Computed values

ωB97X-D3(BJ) run on gaseous Ti(SH)2⁻, doublet, anion of: bis(sulfanyl)titanium (remark: a ground state's spin is unsure) finished: Ti-S distance (center to ligand) = 2.331 Å, S-Ti-S angle = 167 degrees